Simulation summary

Formula & Symmetry & System & Method & Remark & Result & observed \\
\hline
YSc4InN6 & P-3m1 & P substituting for N (next to 3 Sc and 3 Y), 1 in 18 & DFT-HSE06 & - & theoretical max. energy gap near EF 0.933 eV; theoretical highest occupied to lowest unoccupied eigenvalue gap 0.933 eV & - \\
BaSc2HfO6 & Pmc2_1 & point defect F_{O} (site 3 of 4), F doping level: 4.17% & r2SCAN+D3(BJ) & - & theoretical max. energy gap near EF 4.143 eV; theoretical highest occupied to lowest unoccupied eigenvalue gap 0.000 eV & - \\
KYIn2Cl6 & R3 & Sr substituting for Y, 1 in 4 & DFT-r2SCAN & - & theoretical max. energy gap near EF 2.541 eV; theoretical highest occupied to lowest unoccupied eigenvalue gap 0.958 eV & - \\
SrGa4O7 & Pmn2_1 & neutral point defect Sr_{i}, 48-atom host supercell & PBEsol0 & - & theoretical max. energy gap near EF 3.740 eV; theoretical highest occupied to lowest unoccupied eigenvalue gap 3.740 eV & - \\
RbKAgP & Amm2 & - & TASK & - & theoretical max. energy gap near EF 2.050 eV; theoretical highest occupied to lowest unoccupied eigenvalue gap 2.050 eV & - \\
PdB11Si4 & P1 & two solute atoms near each other & DFT-HSE06 & - & theoretical max. energy gap near EF 0.949 eV; theoretical highest occupied to lowest unoccupied eigenvalue gap 0.949 eV & - \\
Na2CdSnS4 & I-4 & point defect Sr_{Na} (site 2 of 2), 1 of 8 replaced & r2SCAN0 & doubtful: the moment doesn't fit the electron count, so bands are partly filled on this k-mesh & theoretical max. energy gap near EF 3.005 eV; theoretical highest occupied to lowest unoccupied eigenvalue gap 0.000 eV; total spin moment ms of the cell 0.750 μB; maximum local spin moment 0.070 μB & - \\
Rb2AcLaS4 & P2/m & point defect Cl_{S} (next to 2 Ac, 1 La and 3 Rb), 1 of 16 replaced & DFT-r2SCAN & - & theoretical max. energy gap near EF 3.054 eV; theoretical highest occupied to lowest unoccupied eigenvalue gap 0.000 eV & - \\
SnS2 (tin disulfide) & I4_1/amd & - & DD-r2SCANH & - & theoretical max. energy gap near EF 2.395 eV; theoretical highest occupied to lowest unoccupied eigenvalue gap 2.395 eV & SnS2 (hexagonal, P-3m1): band gap = 2.3 eV \\
CdAs2 & I4122 & Au substituting for Cd, 1 in 8 & DFT-HSE06 & - & theoretical max. energy gap near EF 0.499 eV; theoretical highest occupied to lowest unoccupied eigenvalue gap 0.000 eV & undoped CdAs2 (tetragonal, I4122): band gap = 1.0 eV \\
Sn4GeTe5 & C2/m & neutral point defect O_{i}, 30-atom host supercell & DFT-HSE06 & - & theoretical max. energy gap near EF 0.489 eV; theoretical highest occupied to lowest unoccupied eigenvalue gap 0.000 eV & - \\
CN & Pnnm & point defect B_{N}, 1 of 16 replaced & vdW-DF3-opt2 & doubtful & theoretical max. energy gap near EF 2.314 eV & - \\